Calculations on Co2GeSi (P21) with PBEsol yield a shortest interatomic contact of 2.304 Å.

With PBE, we obtain for TaTiAl$_8$ (P2/m, monoclinic) a shortest interatomic contact of 2.771 Å.

Calculations on Co$_6$Pd (C2/m, monoclinic) with PBEsol yield a shortest interatomic contact of 2.392 Å.

With r2SCAN, we obtain for TiPdSi$_2$ (P2$_1$/m, monoclinic) a shortest interatomic contact of 2.325 Å.

Calculations on Ni$_2$PI (Cm, monoclinic) with PBE yield a shortest interatomic contact of 2.225 Å.

With PBEsol, we obtain for YNbO4 (P2/c) a shortest interatomic contact of 1.859 Å.

Calculations on Tl$_2$BiSbSe$_4$ (C2/m, monoclinic) with PBEsol yield a shortest interatomic contact of 2.883 Å.

With PBE, we obtain for In$_5$P$_3$As$_2$ (Cm, monoclinic) a shortest interatomic contact of 2.582 Å.

Calculations on Hf$_2$CoNi$_3$Si$_4$ (Cm, monoclinic) with PBEsol yield a shortest interatomic contact of 2.223 Å.

Calculations on GeSiO4 (P21) with PBE yield a shortest interatomic contact of 1.635 Å.

Calculations on K$_2$PbSiTe$_4$ (C2/m, monoclinic) with PBE yield a shortest interatomic contact of 2.783 Å.

Calculations on IrAl$_3$ (C2/m, monoclinic) with PBEsol yield a shortest interatomic contact of 2.583 Å.

With PBEsol, we obtain for Sc$_2$TiSiO$_7$ (Cm, monoclinic) a shortest interatomic contact of 1.629 Å.

With PBEsol, we obtain for Al$_5$InN$_6$ (C2/m, monoclinic) a shortest interatomic contact of 1.967 Å.

Calculations on HfTiO4 (P2/c) with PBE yield a shortest interatomic contact of 1.893 Å.

Calculations on TiGeSi (P2/c, monoclinic) with PBE yield a shortest interatomic contact of 2.513 Å.

With PBE, we obtain for Sc$_2$InAlN$_4$ (C2/m, monoclinic) a shortest interatomic contact of 2.152 Å.

Calculations on rock-salt NaH (001) (thickness t = 7.2 Å) with r2SCAN (remark: doubtful) yield a shortest interatomic contact of 2.372 Å.

Calculations on HfTiN$_2$ (C2/m, monoclinic) with LDA yield a shortest interatomic contact of 2.104 Å.

Calculations on Zr$_2$TiNbN$_4$ (C2/m, monoclinic) with PBE yield a shortest interatomic contact of 2.165 Å.

With PBEsol, we obtain for In$_2$SbBi (P2$_1$/m, monoclinic) a shortest interatomic contact of 3.004 Å.

With PBEsol, we obtain for TaGaAs (C2) a shortest interatomic contact of 2.573 Å.

Calculations on BiSb3S2Te4 (Cm) with PBE yield a shortest interatomic contact of 2.596 Å.

With PBE, we obtain for Sn$_2$Ge$_2$SeTe$_3$ (Cm, monoclinic) a shortest interatomic contact of 2.851 Å.

Calculations on Al$_2$Cu (P2/m, monoclinic) with PBEsol yield a shortest interatomic contact of 2.587 Å.

With PBEsol, we obtain for Sc2InGaN4 (P21/m) a shortest interatomic contact of 2.141 Å.

Calculations on CdBiS$_2$Br (C2/m, monoclinic) with r2SCAN yield a shortest interatomic contact of 2.602 Å.

Calculations on In3Al2P3As2 (Cm) with PBEsol yield a shortest interatomic contact of 2.365 Å.

Calculations on BaSeO$_3$ (P2$_1$/m, monoclinic) with PBEsol yield a shortest interatomic contact of 1.717 Å.

Calculations on Ga2Al2P3Cl3 (C2) with PBEsol yield a shortest interatomic contact of 2.327 Å.

Calculations on ScTaO4 (C2/c) with PBE yield a shortest interatomic contact of 1.885 Å.

With PBEsol, we obtain for Ni2GeSi (P21/m) a shortest interatomic contact of 2.265 Å.